We ran DFT (PBEsol) on zirconium substituting for gadolinium (Zr_Gd) in tetragonal GdB4 [P4/mbm] (on 1 of 8 sublattice sites) and found that its lattice constant a is 7.064 Å, its lattice constant c is 3.993 Å, its mean distance from the doped site to its 18 nearest neighbours is 2.783 Å and its change in volume per atom is -1.227 %.
When tungsten substituting for zinc (W_Zn) in ZnGa2O4 spinel (on 1 of 4 sublattice sites) is calculated with HSE06 hybrid DFT (remark: doubtful: it includes the strain energy of another functional's geometry), the substitution energy is 6.23 eV.
When the (110) surface of Ba2FeBiO6 [Fm-3m] (5.8 Å film) is calculated with r2SCAN meta-GGA (remark: not the ground state), the theoretical band gap is 1.21 eV.
We ran r2SCAN meta-GGA on a neutral Rh vacancy (site 1 of 4) in Sc2TaRh9 [P4/mmm] (48-atom cell) and found that its density of states within about 0.4 eV of the Fermi level is 0.854 states/eV per atom.